Computed values

At the HSE06 level, NaSF5 (space group Pnma) shows a calculated minimum direct band gap of 7.06 eV and a calculated energy gap including spin-orbit interaction of 7.05 eV.

At the HSE06 level, BaV2O14H2Se4 (space group P2_1/c) shows a calculated minimum direct band gap of 3.76 eV.

According to HSE06, GeAt2 (space group R-3m) has a calculated minimum direct band gap of 1.79 eV, a calculated energy gap including spin-orbit interaction of 1.11 eV and a calculated smallest same-k valence-to-conduction gap with SOC of 1.11 eV.

At the HSE06 level, C14H26Cl4Hg2N2O4P2S2 (space group P-1) shows a calculated minimum direct band gap of 3.32 eV, a calculated energy gap including spin-orbit interaction of 3.33 eV and a calculated smallest same-k valence-to-conduction gap with SOC of 3.33 eV.

At the r2SCAN+rVV10 level, CuCeLi2Cl8 (space group P-1) shows a calculated minimum direct band gap of 1.09 eV.

According to HSE06, CaEuCN2Cl2 (space group Cm) has a calculated minimum direct band gap of 3.41 eV.

According to HSE06, NbURb2O6 (space group Fm-3m) has a calculated minimum direct band gap of 3.58 eV.

According to HSE06, PbLi2GeSe4 (space group Cm) has a calculated minimum direct band gap of 2.58 eV, a calculated energy gap including spin-orbit interaction of 1.77 eV and a calculated smallest same-k valence-to-conduction gap with SOC of 1.84 eV.

According to HSE06, RbSr2CoO4 (space group Cmcm) has a calculated minimum direct band gap of 3.11 eV.

At the HSE06 level, C13H28N2O13 (space group P1) shows a calculated minimum direct band gap of 7.14 eV and a calculated energy gap including spin-orbit interaction of 6.97 eV.

At the HSE06 level, K2ZrB2O6 (space group R-3m) shows a calculated minimum direct band gap of 5.30 eV and a calculated energy gap including spin-orbit interaction of 5.30 eV.

At the HSE06 level, SrZn(SeO4)2 (space group R-3) shows a calculated minimum direct band gap of 5.53 eV and a calculated energy gap including spin-orbit interaction of 5.31 eV.